DFT results

Task: estimate the DFT-LDA result for Ni2Pd2GeSi3 (No. 6).
Answer: D(E) averaged from about 0.2 eV below to about 0.2 eV above EF 0.302 states/eV per atom

Task: estimate the DFT (PBEsol) result for OsTiP (No. 189) (-2% (10-10) biaxial strain) (remark: doubtful: the average over energy may be far from the value at the Fermi level itself, and can even change the other way).
Answer: D(E) averaged from about 0.2 eV below to about 0.2 eV above EF 0.705 states/eV per atom

Q: What does DFT (PBEsol) give for Pd6TaSc (No. 123) (under uniaxial strain of +3% in the [110] direction) (remark: doubtful)?
A: The D(E) averaged from about 0.2 eV below to about 0.2 eV above EF is 0.253 states/eV per atom.

Task: estimate the vdW-DF-cx result for NbFeTe3 (No. 11) (antiferromagnetic order between adjacent (010) planes).
Answer: D(E) averaged from about 0.2 eV below to about 0.2 eV above EF 0.607 states/eV per atom and largest single-site spin moment (m_max) 1.880 μ_B